Simulation summary

At the GFN1-xTB (tight binding) level, trigonal Ga₆Al₂NAs₇ in P3m1 shows an elastic constant C44 of 23.11 GPa, a Poisson's ratio (Hill average) of 0.307, a Vickers hardness (empirical estimate) of 4.154 GPa, a longitudinal speed of sound in a polycrystal of 4.547 km/s, a transverse speed of sound in a polycrystal of 2.401 km/s and an elastic Debye temperature of 285.3 K.
At the PBEsol level, tetragonal PbSn₄Se₅ in I4/mmm shows an elastic constant C44 of 17.14 GPa, a Poisson's ratio (Hill average) of 0.266, a longitudinal speed of sound in a polycrystal of 3.811 km/s, a transverse speed of sound in a polycrystal of 2.151 km/s and an elastic Debye temperature of 238.3 K.
At the PET-OMAD-S (machine-learned potential) level, Te3MoO12 in R-3 shows an elastic constant C44 of 135.4 GPa, a Poisson's ratio (Hill average) of 0.182, a longitudinal speed of sound in a polycrystal of 6.263 km/s, a transverse speed of sound in a polycrystal of 3.905 km/s and an elastic Debye temperature of 547.7 K.
According to WC, cubic Ca (calcium) in Fm3̄m (at 8 GPa) has an elastic constant C44 of 23.90 GPa.
At the PBE level, cubic Au₃Al in Pm3̄m (on the lattice of Au3Mg) shows an elastic constant C44 of 26.99 GPa, a Poisson's ratio (Hill average) of 0.422, a longitudinal speed of sound in a polycrystal of 3.092 km/s, a transverse speed of sound in a polycrystal of 1.133 km/s and an elastic Debye temperature of 146.2 K.
According to PET-OMat-S (machine-learned potential), trigonal CaMg₂N₂ (calcium magnesium nitride) in P3̄m1 has an elastic constant C44 of 86.54 GPa, a Poisson's ratio (Hill average) of 0.208, a longitudinal speed of sound in a polycrystal of 8.248 km/s, a transverse speed of sound in a polycrystal of 5.005 km/s and an elastic Debye temperature of 692.9 K.
According to PET-OMat-S (machine-learned potential), rhombohedral W₃CP₂ in R32 has an elastic constant C44 of 177.8 GPa.
At the PET-OMat-S (machine-learned potential) level, tetragonal PtCoCuAl in P4mm shows an elastic constant C44 of 117.5 GPa, a Poisson's ratio (Hill average) of 0.347, a longitudinal speed of sound in a polycrystal of 4.670 km/s, a transverse speed of sound in a polycrystal of 2.263 km/s and an elastic Debye temperature of 322.5 K.